Computed values

Calculations on ordered Zn₀.₅Hg₀.₅Se (Cm) with PBE0 yield a ΔH_mix relative to ZnSe (P63mc) and HgSe (P63mc) of 18.08 meV per atom.